Calculated properties

[rev-vdW-DF2] NbSe5 in C2/m: formation energy = -0.38 eV per atom
[r2SCAN+U] O3-NaCrO2 in R-3m: shear elastic modulus = 92 GPa, elastic modulus (E) = 225 GPa